Crystal  Space group  Case  Method  net magnetic moment μ [μ_B/atom]
rhombohedral MoTe₂F  R3̄m  on the lattice of CrTe2F  MS-B86bl  0.39